crystal, case, method, remark, result
β-Ga2O3, "pair made of substitutional Ti on the Ga site and substitutional Zn on the Ga site (TiGa–ZnGa), charge +1, spin 1/2, on the Ga site with 4 O at a mean 1.84 Å and the Ga site with 6 O at a mean 2.00 Å, about C1 symmetry, nucleus: Ga with 6 O at 1.93 to 2.07 Å, 2.04 Å from the atom with the most spin", HSE06 hybrid DFT, the isotropic part lacks core polarization, ⁶⁹Ga A-tensor eigenvalue of least magnitude -46.8 MHz; intermediate-magnitude principal value of the ⁶⁹Ga hyperfine tensor -47.0 MHz; ⁶⁹Ga A-tensor eigenvalue of largest magnitude -47.4 MHz
clean (10-10)-oriented GaN surface, "O atom (bonded to O, and to Ga of the surface) of intact adsorbed O3, surface coverage 1.01 nm⁻²", HSE06 ΔSCF on r²SCAN+rVV10 geometries, "its lab check passed, but had no case like this; at best metastable, as a reacted form is lower; less sure, as electrons probably drifted into a level that the hole pulls down", BE(O 1s) relative to E_vac of the surface prior to adsorption (single-line experimental calibration) 536.65 eV